Simulation summary

Al1 Te1 in Fm-3m, constrained to the GaTe lattice by MS2 → density of states N(E) averaged over approximately E_F ± 0.2 eV 0.428 states/eV per atom, ⟨v_F⟩ 10.11 10⁵ m/s
La1 Pd2 Si1 in R-3m, constrained to the LaPd2Ga lattice by LDA+SOC → density of states N(E) averaged over approximately E_F ± 0.2 eV 0.590 states/eV per atom, ⟨v_F⟩ 5.074 10⁵ m/s
1T-PdS2 by SCAN+rVV10 → density of states N(E) averaged over approximately E_F ± 0.2 eV 0.227 states/eV per atom, ⟨v_F⟩ 3.355 10⁵ m/s
Mg1 Pd2 Pt1 in P4/mmm by LAK → density of states N(E) averaged over approximately E_F ± 0.2 eV 0.911 states/eV per atom, ⟨v_F⟩ 3.860 10⁵ m/s